{"formula": "cesium lead niobium chloride Cs2PbNb6Cl18", "sg": "#148", "xc": "r2SCAN+rVV10", "shortest Nb–Cl distance [Å]": 2.46, "shortest Pb–Cl distance [Å]": 2.88, "shortest Cs–Cl distance [Å]": 3.45}